## TiCuAl [Cmcm, no. 63]
r2SCAN results
bulk modulus: 135 GPa